{"compound": "AgIn5Sb", "space_group": "I4mm", "method": "LDA", "density of electronic states g(E) within roughly 0.2 eV on either side of the Fermi level [states/eV per atom]": 0.460}
{"compound": "Ni2Se3", "space_group": "R-3c", "system": "(10-11) surface, 10.0 Å film", "method": "HSE06", "density of electronic states g(E) within roughly 0.2 eV on either side of the Fermi level [states/eV per atom]": 0.353}
{"compound": "CaAu2Si2", "space_group": "I4/mmm, #139", "system": "(100)-oriented surface, 6.5 Å thin film", "method": "PBEsol", "remark": "doubtful", "density of electronic states g(E) within roughly 0.2 eV on either side of the Fermi level [states/eV per atom]": 0.380}
{"compound": "full-Heusler TiRu2Si", "system": "(110)-oriented surface, 18.9 Å thin film", "method": "HISS", "density of electronic states g(E) within roughly 0.2 eV on either side of the Fermi level [states/eV per atom]": 0.136}
{"compound": "SnTe3", "space_group": "P4/nmm, #129", "system": "(100)-oriented surface, 11.0 Å thin film", "method": "PBEsol+D3", "remark": "doubtful", "density of electronic states g(E) within roughly 0.2 eV on either side of the Fermi level [states/eV per atom]": 0.345}
{"compound": "Mg2Y6C", "space_group": "C2/m, #12", "system": "(001)-oriented surface, 17.1 Å thin film", "method": "r2SCAN", "density of electronic states g(E) within roughly 0.2 eV on either side of the Fermi level [states/eV per atom]": 1.119}
{"compound": "HfNiGe", "space_group": "Pnma, #62", "system": "(100)-oriented surface, 12.9 Å thin film", "method": "HSE06", "density of electronic states g(E) within roughly 0.2 eV on either side of the Fermi level [states/eV per atom]": 0.212}
{"compound": "AgCuGa4", "space_group": "P4/mmm", "system": "(101) surface, 3.4 Å film", "method": "PBEsol", "remark": "doubtful", "density of electronic states g(E) within roughly 0.2 eV on either side of the Fermi level [states/eV per atom]": 0.446}
{"compound": "HfAg3", "space_group": "P4/nmm, #129", "system": "(100)-oriented surface, 8.0 Å thin film", "method": "PBEsol", "density of electronic states g(E) within roughly 0.2 eV on either side of the Fermi level [states/eV per atom]": 0.505}
{"compound": "Ni4Au2Si7", "system": "(001) thin film, thickness ≈ 8 Å, Co substituted for the outermost Ni", "method": "HSE06", "density of electronic states g(E) within roughly 0.2 eV on either side of the Fermi level [states/eV per atom]": 0.345}
{"compound": "FePd2Ni5", "space_group": "I4/mmm, #139", "system": "(100)-oriented surface, 9.1 Å thin film", "method": "HSE06", "density of electronic states g(E) within roughly 0.2 eV on either side of the Fermi level [states/eV per atom]": 0.222, "spin polarization near the Fermi level [%]": -33.94, "maximum spin magnetic moment on a single atom [μB]": 3.504}
{"compound": "MoRu2Al", "space_group": "P4/mmm, #123", "method": "r²SCAN+SOC", "density of electronic states g(E) within roughly 0.2 eV on either side of the Fermi level [states/eV per atom]": 0.552, "avg. Fermi velocity v_F [10⁵ m/s]": 5.093}
{"compound": "MoFe2Al", "space_group": "Fm-3m", "system": "(110) surface, 8.2 Å film", "method": "r2SCAN", "remark": "not the ground state; doubtful", "density of electronic states g(E) within roughly 0.2 eV on either side of the Fermi level [states/eV per atom]": 0.935, "spin polarization near the Fermi level [%]": -16.85, "maximum spin magnetic moment on a single atom [μB]": 2.008}
{"compound": "SrScIn", "system": "(100) film, about 7 Å thick (on the ordered crystal's own axes), with Sn for the outermost In", "method": "r2SCAN", "density of electronic states g(E) within roughly 0.2 eV on either side of the Fermi level [states/eV per atom]": 1.171}
{"compound": "Ag2AsSe3", "space_group": "Imm2, #44", "system": "(010)-oriented surface, 12.0 Å thin film", "method": "r²SCAN+D4", "density of electronic states g(E) within roughly 0.2 eV on either side of the Fermi level [states/eV per atom]": 0.396}
{"compound": "Sc2Co2Si", "space_group": "C2/c, #15", "method": "HSE12s", "density of electronic states g(E) within roughly 0.2 eV on either side of the Fermi level [states/eV per atom]": 0.580}